Au2 Cu1 (I4/mmm, tetragonal) / OFR2 (remark: doubtful: it includes the strain energy of another functional's geometry) / formation enthalpy -0.04 eV/atom
B1 Mg2 Pd6 (Fm-3m, cubic) / PBEsol / formation enthalpy -0.61 eV/atom